At the HSE06 on r2SCAN geometries level, a Ga atom (bonded to 4 O; 3.81 Å from the defect) at an O vacancy with one H 2.1 Å away (charge -1; as H on metal; the missing O was bonded to 3 In and 1 Zn; the metals nearest to the vacant site are Zn at 1.7 Å, In at 1.7 Å, In at 2.1 Å, In at 2.6 Å and Zn at 3.6 Å) in amorphous In-Ga-Zn oxide (In:Ga:Zn = 2:1:2) (remark: such values missed their lab check; a learned potential made the glass; it may ionize in a larger cell; metals trap two of the electrons, and in HSE06 such forms are almost never as stable as charge +1) shows a ⁷¹Ga quadrupolar coupling constant C_Q of -16.7 MHz. According to r2SCAN ΔSCF, an O atom (neighbours Ga at 1.86 Å (which has 4 O), Ga at 1.89 Å (4 O), Ga at 1.98 Å (4 O); 1.81 Å from the defect) at an O vacancy (charge +2; the missing O was bonded to 3 Ga; nearest metals Ga at 1.8 Å, Ga at 2.4 Å, Ga at 2.6 Å, Ga at 2.9 Å and Ga at 3.3 Å) in a-Ga-Zn-O (cation ratio Ga:Zn = 5:1) (remark: not checked against measurements; a learned potential made the glass; includes a lasting rearrangement of the glass; without the cell's charged background, about 0.2 eV higher per unit of positive charge) has a core-electron binding energy shift ΔCEBE of O 1s from the O mean in the defect-free film of 0.63 eV. At the PBEsol on r2SCAN geometries level, Ag substituting for Ir in amorphous Ir45Ta55 (unweighted average over sites) (remark: the same calculation in r2SCAN missed its lab check; a learned potential made the glass; only 2 sites gave a value; sites were chosen for an easy hop of the host's atom) shows an activation energy offset from iridium self-diffusion by vacancy hopping (migration energy difference minus vacancy binding energy) of -0.36 eV. At the TASK level, near-interface oxygen vacancy in a-ZrO2/a-SiO2 (within non-crystalline ZrO2, 1.2 Å from interface no. 1) (remark: one site in one model; shallow levels aren't counted; the defect moves or rebonds away from this site; a lower structure may be missing) shows an energetically favored charge state with the Fermi level at the top of the valence band of amorphous ZrO2 of 2 e and an equilibrium defect charge in the n-type limit, EF = EC of amorphous ZrO2 of 0.00 e. According to r2SCAN on r2SCAN+rVV10 geometries, an O atom (bonded to H and C, and to Hf of the surface; donating 2 H bonds to O) of intact adsorbed 2,2,6,6-tetramethyl-3,5-heptanedione (enol) on OH-terminated m-HfO2(-111) (terminal OH: 2.3 nm⁻², bridging OH: 2.3 nm⁻²) (areal coverage of 0.57 per square nanometer) (remark: at best metastable, as a reacted form is lower) has an O Bader charge (ground state) of -1.27 e, a Bader charge on core-ionised O, counting the hole's positive charge of -0.79 e and a screening electrons gained by the adsorbate with the core hole (Bader count, which overstates charge transfer) of 0.13. At the PBEsol ΔSCF on HSE06 geometries level, an O atom (bonded to 1 H at 1.00 Å and 2 Ga at 1.80 to 2.00 Å; bonded to the added H; 2.4 Å into the amorphous InGaZnO4 from the interface) at an O vacancy with added 2 H (charge +4; 1.9 Å into the amorphous InGaZnO4 from the interface) in a stack of amorphous Al2O3 on an amorphous InGaZnO4 substrate (remark: atoms' shifts narrowly missed their lab check; one small model of the interface; includes a wider rearrangement of the stack; atoms move off their sites; the passivant doesn't stay bonded at the defect) shows a ΔEB(O 1s) referenced to the average line position inside the a-InGaZnO4 layer without the defect of 2.42 eV, an initial-state term of the O 1s XPS chemical shift, measured from the mean peak position within the amorphous InGaZnO4 layer of the model without the defect of 1.45 eV and an O 1s CLS, screening part (ref. mean line inside defect-free a-InGaZnO4) of 0.97 eV. At the r2SCAN+rVV10//rev-vdW-DF2 level, the reaction BH2N(C(CH3)(NCH3))(CH3)* → BHN(C(CH3)(NCH3))(CH3)* + H* on Ru(0001) (remark: the same calculation in rev-vdW-DF2 missed its lab check; a lower, chelated state may have been missed) shows an Ea from the adsorbed reactant of 0.15 eV. At the RPBE//r2SCAN+rVV10 level, the etch step (*N)(*O)2Si(NH2) + HF(g) → (*N)(*O)2SiF + NH3(g) (HF replacing NH2) on amorphous Si2N2O with 1.7 NH2, 3.4 OH and 3.4 NH per nm² (at the Si that starts bonded to O at 1.63, O at 1.64, N at 1.71 and N at 1.72 Å, whose 1.71 Å bond breaks, 1.18 nm² cell) (remark: r2SCAN+rVV10 missed its lab check on barriers; its edge-sharing tetrahedra may be unusually reactive; one patch of a glass that a learned potential made; one site of one small amorphous model; the surface is metastable, as it has a lower form) shows an intrinsic activation barrier (referenced to the adsorbed reactants) of 0.74 eV, an ETS (relative to separated reactants) of 0.13 eV and a backward activation energy Ea,b (adsorbed products as reference) of 1.31 eV. According to optB88-vdW on rev-vdW-DF2 geometries, an ordered monolayer of the phosphonic acid C12H24F3O3P (R-PO(OH)2 → RPO3H* + ½ H2, R = 12,12,12-trifluorododecyl) on adsorbate-free RuAl(110) (remark: not checked against measurements; r2SCAN+rVV10's magnetism here may be an artefact; a small difference, which magnifies errors) has an energy change per molecule added on taking the packing density from 3.19 to 3.99 per nm² (negative if energy is released) of -2.8 eV. At the r2SCAN level, an O atom (neighbours In at 2.11 Å (which has 4 O), In at 2.11 Å (5 O), In at 2.24 Å (5 O); 2.19 Å from the defect) at an O vacancy with one H 3.5 Å away (charge 0; as H on metal; the missing O was bonded to 2 In, 1 Ga and 1 Zn; the metals nearest to the vacant site are Zn at 1.9 Å, In at 1.9 Å, Zn at 2.7 Å, In at 2.7 Å and In at 3.5 Å) in amorphous mixed oxide of indium, gallium and zinc in the atomic proportions 4:1:1 (remark: a learned potential made the glass; it may ionize in a larger cell; this form is never the stable one in HSE06) shows a s-orbital spin population in the atom's PAW sphere of 0.006 electrons and an on-site p spin magnetisation within the PAW radius of 0.093 electrons. At the PBEsol level, the band of the Al-O stretch of OH bonded to two Al and Zn (one mode per cell) at the reacting site after the step O-SiMe3* + ZnEt2 → O-ZnEt* + SiMe3Et (earlier: SiMe3(NMe2) binds at O-H and loses NMe2 as HNMe2) on hydroxylated alpha-Al2O3 (0001) carrying 15.3 × 10¹⁴ bridging OH/cm² (1.4 nm² per periodic cell) (remark: not checked against measurements; another conformer than in r2SCAN+rVV10; the product may have lower forms; less sure, as it couples to atoms that were held; rough, from few k-points) shows an in-plane infrared intensity Ix + Iy per cell of 91 km/mol. According to HSE06, Sc on Zr's site next to Ta on Zr's site in monoclinic ZrO2 in P21/c (charge +1, spin 1/2, about C1 symmetry, nucleus: O with 3 Zr at 2.06 to 2.16 Å, 2.73 Å from the atom with the most spin) has a ¹⁷O isotropic hyperfine coupling constant of -3.60 MHz, an anisotropic ¹⁷O hyperfine coupling constant b (A∥ = a + 2b) of -5.11 MHz, a Voronoi spin population of the atom of 0.028 electrons, a s-orbital spin population in the atom's PAW sphere of 0.001 electrons and a spin-up minus spin-down p occupation in the atom's PAW sphere of 0.026 electrons. According to r2SCAN on HSE06 geometries, the N_O–Ag_Zn center in ZnO (charge -1, spin 1/2, about C3v symmetry, nucleus: O with 4 Zn at 1.95 to 1.99 Å, 3.29 Å from the atom with the most spin, mean of 6 alike) (remark: in a test radical the isotropic part was over 25% off the all-electron value) has a ¹⁷O isotropic hyperfine coupling constant of 1.75 MHz and an anisotropic ¹⁷O hyperfine coupling constant b (A∥ = a + 2b) of -0.19 MHz. At the HSE06 level, interstitial O at the interfaces of SiO2 with both polar surfaces of 4H-SiC (2.2 Å into the 4H-SiC from interface 2, the C face, (000-1), of 4H-SiC against SiO2, bonded to 3 Si at charge +2, bonded to 1 C + 2 Si at charge -2) (remark: one site in one model; involves a charge that breaks a bond of the interface's own; this method missed its lab check) shows an effective correlation energy U_eff at charge state -1 of -0.02 eV. At the PBEsol level, the band of the wag of SiH2 bonded to two O (mixed with the Si-O stretch of OH bonded to Si; one mode per cell) at the reacting site after the step O-SiH2I* + H2O → O-SiH2(OH)* + HI (earlier: SiH2I2 binds at O-H and loses I as HI) on alpha-cristobalite SiO2 (101) surface carrying 4.9 × 10¹⁴ single silanols/cm² (1.6 nm² per periodic cell) (remark: not checked against measurements; the product may have lower forms) shows an IR intensity per cell with the field normal to the surface of 6.2 km/mol. At the ωB97X-D3(BJ) level, the gas-phase abstraction Cu(P(CH3)3)Cp + NH2 → Cu(P(CH2)(CH3)2)Cp + NH3 shows a Hirshfeld partial charge on the Cu atom of the first product of 0.28 e, a length of the newly formed N–H bond in the second product of 1.01 angstrom, a Mayer bond index for the N-H bond formed in the second product of 1.00 and a net charge on N in the second product from Hirshfeld population analysis of -0.33 e. According to r2SCAN+rVV10, the band of the symmetric B-H stretch of BH2 bonded to C and Si (one mode per cell) at the reacting site after the step BH3(g) → BH2* + H* (at the two atoms of one dimer (bare Si and bare C)) on (2×1) reconstruction of clean Si(001) (2.4 nm² per periodic cell) (remark: the product may have lower forms) has an ω_harm of 2531 cm⁻¹, an anharmonicity-corrected wavenumber (Morse model) of 2429 cm⁻¹ and a harmonic wavenumber after deuteration (H → D) of 1834 cm⁻¹. At the PBEsol on r2SCAN geometries level, Nb migration by the vacancy mechanism in V2AlC in P63/mmc (on Al's site, paired with a vacancy of Al) (remark: the same calculation in r2SCAN missed its lab check; diffusion in real samples may be far faster) shows a Q with thermal equilibrium vacancies (relative to bulk Al) of 4.01 eV. According to rev-vdW-DF2, AlH2I* → AlH2* + I* on η2-CuAl(001) (Al/Cu-terminated, axis convention b < c < a) (remark: this method puts whole depositions too far uphill) has a ΔrE for separately adsorbed species of -0.13 eV. According to rev-vdW-DF2, the reaction HfH(cyclo[CCHCHCHCH])(NH)* → HfH(NH)* + cyclo[CCHCHCHCH]* on Hf/N-terminated HfN(100) (remark: this method puts whole depositions too far uphill) has a ΔrE for separately adsorbed species of 1.61 eV. According to B3LYP-D4/C-PCM, the scission of the Si-N bond of Si(NH2)2(OH)-NHSiH3 (a Si3N4 model cluster) by HF2⁻ in aqueous solution (4 added explicit waters, c(etchant) = 1 mol/L, along the associative path) (remark: this method missed its lab check; probably overstates the barrier, as another protonated group would leave first; ωB97M-V's Si-N barriers are far below those from measured etch rates) has a free energy difference at 25 °C between the two points that fix the ωB97M-V barrier (upper minus lower) of 62.8 kJ/mol. According to TASK, N_O defect near the interface between amorphous HfO2 and the amorphous In2O3 beneath it (within non-crystalline In2O3, 0.6 Å from interface no. 1) (remark: one site in one model; a metastable level in HSE06; the glass itself may hold the carrier; the same calculation in HSE06 missed its lab check) has a defect level (0/-1) above EV of a-In2O3 of 1.74 eV. At the LAK on r2SCAN geometries level, an O atom (bonded to 2 In and 1 Ga; 2.56 Å from the defect) at interstitial H (charge +1; as a hydroxyl; nearest metals Ga at 2.4 Å, In at 2.6 Å, In at 2.7 Å, In at 3.0 Å and Ga at 3.1 Å) in a-In-Ga-O (cation ratio In:Ga = 1:2) (remark: such values missed their lab check; a learned potential made the glass) shows a ¹⁷O quadrupolar coupling constant C_Q of 5.22 MHz. At the DD-r2SCAN level, the C_i–Sc_Si center in 4H-SiC (at the k site of Si, total magnetic moment 0 μ_B for q = +3 and 1 μ_B for q = +2) (remark: the same atoms are lower as another defect; one charge is never the lowest (negative U); an unsure charge correction) shows a mass-weighted displacement ΔQ between charge states +3 and +2 of 0.90 amu^½ Å and a maximum displacement of any atom between the q = +3 and q = +2 geometries of 0.09 angstrom.